Calculated properties

Compound, Space group, System, Functional, "Proportion of lattice thermal conductivity due to interband phonon tunnelling at 300 K (Boltzmann transport, machine-learned interatomic potential) [%]", "τ_4ph⁻¹/τ_tot⁻¹ for heat-carrying phonons at T = 300 K (machine-learned potential, Boltzmann equation) [%]", "κ-weighted median phonon MFP (MLIP, BTE, 300 K) [nm]", "κ_L along a at 300 K (MLIP, BTE) [W/mK]", "κ_ph,b (300 K, MLIP + BTE) [W/mK]", Lattice thermal conductivity along [001] at 300 K obtained by solving the BTE with MLIP force constants [W/mK]
PbSnGe2Te4, "R3m, rhombohedral", temperature: 300, "Boltzmann equation in PET-MAD, on a structure that the potential relaxed and DFT didn't", 22.17, 16.7, 6.3, 1.29, 1.29, 0.79